compound; space group; method; remark; ΔHf [eV atom⁻¹]
RbZn5; P6/mmm; GGA-PBEsol; -; 0.1
trigonal YRbS2; P-3m1, #164; r²SCAN; -; -2.1
tetragonal CrMgPb2O6; I4/m, #87; HSE06; -; -1.4
tetragonal Mn2ScSi2; I4/mmm, #139; RPA@PBEsol; doubtful: it includes the strain energy of another functional's geometry; -0.5
La2Ni4AsPN2; Amm2; optB86b-vdW; doubtful: it includes the strain energy of another functional's geometry; -0.9
In3Ga5P2As6; R3m; mBEEF; doubtful: it includes the strain energy of another functional's geometry; -0.3
monoclinic Sc2ZnGeN4; Pm, #6; GGA-PBEsol; -; -0.9
trigonal Al8LaZn3; P3m1, #156; HSE06; doubtful: it includes the strain energy of another functional's geometry; 0.0
tetragonal AuBa2; I4/mmm, #139; HSE06; -; -0.5
rhombohedral Ga4CdSb4Te; R3m, #160; optB88-vdW; -; -0.2
Cd2Zn2S3Te; P3m1; LDA; -; -0.6
rhombohedral Sr2AsCl; R-3m, #166; GGA-PBEsol; -; -1.7
trigonal MoSiC2; P3m1, #156; GGA-PBEsol; -; 0.2
Nb4MoAl; P4/mmm; r²SCAN; -; -0.1
tetragonal ThCs2Br5I; I4mm, #107; optB88-vdW; doubtful: it includes the strain energy of another functional's geometry; -2.1
Rb2GeF2Cl4; I4/mmm; r²SCAN; -; -2.1
orthorhombic AgPt2Pd2La; Imm2, #44; GGA-PBEsol; -; -0.6
tetragonal Bi2Li2O2SSe; P4mm, #99; rev-vdW-DF2; doubtful: it includes the strain energy of another functional's geometry; -1.2
trigonal Al3Ga2InSb6; P3m1, #156; HSE06; -; -0.2
LuNiZn4; P-6m2; OFR2; -; -0.3
hexagonal AlNiPdHf; P6_3mc, #186; AM05; -; -0.7
orthorhombic Zn2CdMgO4; Pmm2, #25; HSE06; doubtful: it includes the strain energy of another functional's geometry; -1.7
AgCaCoH6; F-43m; LDA; -; -0.4
trigonal Hg5Mg3S6Se2; P3m1, #156; GGA-PBEsol; -; -0.6
tetragonal sodium tetraiodoindate; I-4, #82; SCAN+rVV10; -; -1.1
BaMgAlSn2; I-4m2; GGA-PBEsol; -; -0.4
hexagonal V3Ta4; P6/mmm, #191; SevenNet-l3i5 (machine-learned potential); -; -0.1
orthorhombic Pb2RbCsBr6; Pmn2_1, #31; PET-OMat-S+D3(BJ) (machine-learned potential); -; -1.6
tetragonal Al2NaKSi2; P4mm, #99; LDA; -; -0.1
tetragonal RbNaSeO4; I-4, #82; LDA; doubtful: it includes the strain energy of another functional's geometry; -1.5
Ca2HfVSb4; P2/m; MACE-MPA-0 (machine-learned potential); -; -0.5
orthorhombic MoTiGe4; F222, #22; r2SCAN+SOC; -; -0.2